DFT results

- otherwise H-covered 4H-SiC(11-20), band of the bend of SiH bonded to three C (6 modes per cell) beside the reacting site before the step SiH4(g) → SiH3* + H* (at two bonded surface atoms (bare Si and bare C)), 1.1 nm² cell: PBEsol (remark: less sure, as it couples to atoms that were held) intensity-weighted mean harmonic frequency 753 cm^-1
- O2 on the fully Ge–H terminated Ge(110) surface, coverage 0.74 per nm², reacted: split into OH (with H from the surface, on Ge) and O (on Ge), 1 O-O bond opened: ωB97M-V//r2SCAN+rVV10 (remark: not checked against measurements; other products may be lower) adsorption energy of the reacted state relative to the gas-phase molecule (negative if exothermic) -3.21 eV
- bare (0001) β-Si3N4, C atom (in C2F2; bonded to C and F, and to Si of the surface) of reacted hexafluorobutadiene (split into C2F3 (on N and Si), C2F2 (on N and Si) and F (on Si)), adsorption density 0.67 nm⁻²: HSE06 ΔSCF on r2SCAN+rVV10 geometries (remark: not checked against measurements; the surface is metastable, as it has a lower form; other products may be lower) C 1s core-level shift (CLS) vs. C bonded to 2 C and F in gas-phase C4F6 -2.90 eV
- amorphous indium zinc oxide with an atomic In:Zn ratio of 5:1, In atom (bonded to 5 O; to 6 O without the defect; 2.96 Å from the defect) at an O vacancy (charge +2; the missing O was bonded to 4 In; nearest metals In at 1.8 Å, In at 2.4 Å, In at 2.9 Å, In at 3.0 Å and Zn at 3.2 Å): LAK on r2SCAN geometries (remark: such values missed their lab check, which had only other elements; a learned potential made the glass) ¹¹⁵In quadrupole coupling C_Q (eQV_zz/h) 163 MHz
- wurtzite AlN, N-Sc pair (N_i–Sc_Al), charge +1, Cs symmetry, atom: the defect's N, with 1 N, 1 Al and 1 Sc as neighbours: r2SCAN Einstein frequency along the stiffest axis (all other atoms fixed) 1207 cm^-1, single-atom vibrational frequency along the axis of intermediate stiffness with all other atoms frozen 520 cm^-1, lowest principal Einstein frequency of the atom with the rest of the lattice held fixed 162 cm^-1
- hexagonal GaN, Zn-S pair (Zn_Ga–S_N), charge 0, Cs symmetry, local vibrational mode: the highest of 3, mainly a stretch of Ga-S, in a phonon gap: r2SCAN kinetic energy distribution (KED) fraction for the S atom in the defect 0.76, kinetic energy distribution (KED) fraction for one gallium atom 2.23 Å from the defect's sulfur 0.15, kinetic energy distribution (KED) fraction for one gallium atom 2.24 Å from the defect's sulfur 0.04, polar angle θ of the displacement relative to c (defect S) 55 deg
- the gas-phase dissociative ionization e⁻ + V(NtBu)F3 → V(NtBu)F2⁺ + F + 2 e⁻: ωB97M-V//ωB97X-D3(BJ) (remark: not checked against measurements) Eth (thermochemical, 0 K) 13.67 eV
- near-interface Ga dangling bond (three N neighbours) with an extra F, SiO2 on polar-face Al0.25Ga0.75N, interface 1: metal-face Al0.25Ga0.75N(0001)/SiO2, 0.6 Å into Al0.25Ga0.75N: r2SCAN (remark: one site in one model; the site was built around H, so may be tight; a lower structure may be missing; the passivant also bonds to other atoms; not checked against measurements) E_bind(F) referenced to F interstitial 4.8 Å deep in Al0.25Ga0.75N, EF at valence-band maximum of Al0.25Ga0.75N, positive for binding 3.31 eV
- α-quartz GeO2 in P3121, B-on-Ge substitution (B_Ge), spin state with total moment 2 μB for defect charge +1 and 1 μB for defect charge 0, metastable form of the defect at charge 0: HSE06 (remark: the same atoms are lower as another defect; the carrier changes its orbital on the way; such barriers missed their lab check, and real ones can be far lower) Marcus barrier height for hole trapping at the defect with charge 0 0.03 eV
- CuInP2S6-type monolayer of AgScP2Se6, paraelectric phase, on the ferroelectric lattice: LDA (remark: not checked against measurements; it has no polar well) energy relative to the polar phase 0.0 meV per 10-atom cell
- Ta2Si in I4/mcm, freestanding 1.03 nm thick membrane with (100) surface orientation, made, 10 atomic planes, both outermost planes Si, [010] transport at 300 K: RPBE on rescaled r2SCAN geometries (remark: not checked against measurements) width-normalized ballistic conductance at ΔEF = -0.2 eV 4.82 G₀/nm, width-normalized ballistic conductance at ΔEF = -0.1 eV 4.20 G₀/nm, width-normalized ballistic conductance at ΔEF = +0.1 eV 4.22 G₀/nm, width-normalized ballistic conductance at ΔEF = +0.2 eV 5.69 G₀/nm
- gas-phase oxidative addition Rh(hfac)(CO) + HCl -> RhH(hfac)Cl(CO) (hfac = hexafluoroacetylacetonate), hfac: hexafluoroacetylacetonate: ωB97X-D3(BJ) Rh partial charge in the first reactant (Hirshfeld scheme) 0.31 e, r(Cl-H) for the reacting bond of reactant 2 1.28 Å, Mayer's bond order for the reacting chlorine-hydrogen bond in the second-listed reactant 0.99, q(Cl) (Hirshfeld, second reactant) -0.13 e
- W(110) clean surface, reaction SiH2* → SiH* + H* (further dissociation; following SiH4 → SiH3* + H* and then SiH3* → SiH2* + H*; the grafted Si is bonded to four W of the surface), surface supercell of 1.13 nm²: RPBE//r2SCAN+rVV10 (remark: not checked against measurements) energy change of the reaction -0.36 eV
- amorphous In-Ga oxide (In:Ga = 2:1), Ga atom (bonded to 5 O; 3.87 Å from the defect) at an O vacancy (charge 0; the missing O was bonded to 4 In; nearest metals In at 1.6 Å, In at 2.2 Å, In at 2.2 Å, In at 2.6 Å and In at 3.6 Å): HSE06 on r2SCAN geometries (remark: such values missed their lab check; a learned potential made the glass) quadrupole interaction constant C_Q of the ⁷¹Ga nucleus 15.3 MHz
- (111) surface of aluminum, initially bare, with 29.0 hydrogen atoms added per square nanometer, recoil ejection of Al from the surface, kick along the outward normal to the Al atom, which has 6 Al-H and 1 Al-Al bonds to the surface and lies 1.93 Å below the highest atom, 0.83 nm² cell at 0 K, one trajectory after a recoil of 6.317 eV, the departing fragment being the kicked atoms with any ligands that hung on them, less any that have broken away: r2SCAN molecular dynamics out-of-plane kinetic energy of the departing fragment at 87.12 fs 0.49 eV, out-of-plane kinetic energy of the departing fragment at 118.08 fs 0.24 eV, out-of-plane kinetic energy of the departing fragment at 161.26 fs 0.12 eV
- gaseous Mo(iPr-amd)(C3H7N)Cl3 (C3H7N has SMILES CC(C)[N-2]), from the crystal with space group P21/c, 8 formula units per primitive cell, hypothetical packing copied from the W analogue, an ordered model of a disordered crystal: r2SCAN on an unrelaxed geometry taken from a crystal S = 1 − S = 0 energy difference 148 kJ mol⁻¹
- Cl on O's site in amorphous InGaZnO4, at an O site originally bonded to Ga at 1.82 Å, In at 2.10 Å, In at 2.11 Å: HSE06 (remark: a learned potential made the glass; not checked against measurements; one site in one model) Fermi level, counted upwards from the conduction band minimum, at which the ion takes two electrons and parts into a neutral O vacancy and a distant ion (charge +1) 0.76 eV
- the reaction SiCl2OCH(CH3)2* → SiClOCH(CH3)2* + Cl* on Si/Ti-terminated Ti5Si3(0001): rev-vdW-DF2 (remark: this method missed its lab check; the program warned about an electronic state; further bonds break past the saddle) intrinsic activation energy of the surface step, from the adsorbed reactant 0.82 eV
- amorphous indium gallium zinc oxide with an atomic ratio of In:Ga:Zn = 3:1:2, O atom (of a hydroxyl; neighbours Zn at 1.88 Å (which has 4 O), Zn at 1.97 Å (5 O); H at 0.972 Å; 0.97 Å from the defect) at interstitial H (charge +1; as a hydroxyl; nearest metals Zn at 2.3 Å, Zn at 2.5 Å, Zn at 2.8 Å, Ga at 3.1 Å and Zn at 3.1 Å): HSE06 ΔSCF on r2SCAN geometries (remark: a learned potential made the glass; without the cell's charged background, about 0.2 eV higher per unit of positive charge) O 1s XPS binding energy shift vs. the mean over O atoms in the defect-free film 1.38 eV
- SiO2(101) surface (α-cristobalite) bearing 4.9 OH/nm² as single silanols, reaction O-ZnMe* + O3 → O-Zn(OOOMe)* (oxidant's insertion; following O-H* + ZnMe2 → O-ZnMe* + CH4; the grafted Zn is bonded to one O of the surface), surface supercell of 1.63 nm²: RPBE//r2SCAN+rVV10 (remark: not checked against measurements; a spin crossing wasn't calculated; one determinant describes ozone poorly) apparent activation energy (TS relative to the separated reactants) 0.19 eV, activation energy of the reverse reaction 1.81 eV
- Cl at the Σ5(001) twist GB in fcc Ir, substituted for Ir, areal solute concentration 2.71 atoms/nm²: LAK + Landauer transport (remark: the same calculation in r2SCAN missed its lab check on pure metals' clean boundaries; may not be converged) change in specific resistance relative to the clean grain boundary 0.172 fΩ m², specific resistance (resistance × area) 0.796 fΩ m², mean electron reflection probability 61.3 %, areal Landauer conductance 0.7707 ×10¹⁵ S/m²
- CaAg2 in Imma: PBEsol + Boltzmann transport (remark: the same calculation in r2SCAN missed its lab check) ρph along the a axis at 373 K 6.93 μΩ-cm, b-axis phonon-limited resistivity at 373 K 12.8 μΩ-cm, c-axis phonon-limited resistivity at 373 K 10.0 μΩ-cm, ρph,avg at 373 K (average over directions) 9.31 μΩ-cm
- c-BN:Mg (F-43m) with Mg_B on 6.25% of B sites, 5.3×10²¹ cm⁻³, periodically doped with neutral impurities, r2SCAN cell parameters from before doping, excluding SOC: TASK on r2SCAN geometries (remark: the same calculation in HSE06 missed its lab check) calculated change in Eg on adding as many holes to the undoped host in jellium 0.115 eV, m*_opt (undoped host + jellium, same hole concentration) 0.729 m_0, unscreened Drude plasma frequency of the pure host with equivalent jellium-compensated hole doping 3.17 eV
- anatase TiO2 supercell of 16 formula units with 1 In and 1 P substituting for Ti, most favorable arrangement found, cell and ions relaxed, space group Pm, axes referred to ideal anatase, a ≤ b: PBEsol on r2SCAN+rVV10 geometries (remark: not checked against measurements) mean Born effective charge Z*aa of Ti 6.74 e, avg. Ti Born effective charge (BEC, bb component) 5.96 e, mean cc component of the Born effective charge tensor of Ti 5.32 e, mean Born effective charge Z*aa of In 3.18 e, avg. In Born effective charge (BEC, bb component) 4.00 e, mean cc component of the Born effective charge tensor of In 4.01 e
- layered hexagonal AlN co-doped with 4.17 cat% Li and 4.17 cat% Ta, held flat, zero stress, one Al44Li2Ta2N48 special quasirandom structure (SQS): HSE06 on r2SCAN+rVV10 geometries (remark: not checked against measurements) VBO vs. wurtzite phase, anion-site alignment 0.57 eV, E_CBM − E_CBM(wurtzite), aligned at the anions -0.15 eV
- cubic Y2O3 in Ia-3, Ge-Ge pair (Ge_Y–Ge_Y), charge -1, spin 1/2, on the Y site with 6 O at a mean 2.28 Å and the Y site with 6 O at a mean 2.28 Å, about C1 symmetry, nucleus: Y with 6 O at 2.22 to 2.32 Å, 3.83 Å from the atom with the most spin: DD-PBE0 on HSE06 geometries (remark: this charge is never the stable one; the isotropic part lacks core polarization) A_iso(⁸⁹Y) -10.7 MHz, anisotropic ⁸⁹Y hyperfine parameter b (A∥ = a + 2b) -1.15 MHz
- gas-phase protolysis Mo(CH2CHCH2)Cp(CO)2 + (CH3)3CNH2 → Mo((CH3)3CNH)Cp(CO)2 + CH3CHCH2: transition-state theory with Eckart tunneling on r2SCAN-D4//ωB97X-D3(BJ) (remark: the same calculation in ωB97M-V missed its lab check on rates) common logarithm of the high-pressure limiting rate coefficient in cm³ molecule⁻¹ s⁻¹ at 100 °C -29.3, common logarithm of the high-pressure limiting rate coefficient in cm³ molecule⁻¹ s⁻¹ at 200 °C -26.4, common logarithm of the high-pressure limiting rate coefficient in cm³ molecule⁻¹ s⁻¹ at 300 °C -24.5, common logarithm of the high-pressure limiting rate coefficient in cm³ molecule⁻¹ s⁻¹ at 400 °C -23.2
- metathesis reaction BHBr2 + AlH3 → BH2Br + AlH2Br in the gas phase: PW6B95-D3(BJ)//ωB97X-D3(BJ) (remark: not checked against measurements) ΔH of reaction at 298 K -84.2 kJ mol⁻¹
- gas-phase formation of Rh(CH3O)3F3 and HF from Rh(CH3O)2F4 and CH3OH by protonolysis: PW6B95-D3(BJ)//ωB97X-D3(BJ) (remark: the same calculation in ωB97M-V missed its lab check on transition metals' reaction enthalpies) ΔH of reaction at 298 K -60.3 kJ mol⁻¹
- hydroxylated hexagonal La2O3(0001), with 10.0 OH per nm², Si atom (in Cl5Si2; bonded to 3 Cl and Si, and to O of the surface) of the adsorbed product of the step O-H* + Si2Cl6 → O-Si(SiCl3)Cl2* + HCl (SiCl3 = trichlorosilyl), coverage 0.83 per nm²: r2SCAN on r2SCAN+rVV10 geometries (remark: one of several forms of this termination; the surface is metastable, as it has a lower form; the product may have lower forms; a little less sure, as it converged slowly) Bader charge on Si in the core-hole state, including the charge of the hole 1.43 e, change in adsorbate Bader electron population from the ground state to the core-hole state (overestimates electron transfer) 0.27
- zinc-blende AlSb, S-on-Sb substitution (S_Sb), charge state +1, free-carrier scattering neglected, defect concentration 1 × 10²⁰ cm⁻³: PBEsol (partly with r2SCAN force constants) + T-matrix and Boltzmann transport (remark: the same calculation in r2SCAN missed its lab check on dopants that give free carriers; the defect's scattering is probably a little low) drop in κ_lat at T = 300 K 37 %, additional thermal resistivity at 300 K 14 m K/kW
- hydrogen loss from adsorbed CH3CH2CHC (CH3CH2CHC* → CH3CHCHC* + H*) on the Si/Ti-terminated C54-TiSi2(131) slab with bulk axes a < b < c: rev-vdW-DF2 (remark: not checked against measurements) reaction energy with each species adsorbed separately 0.00 eV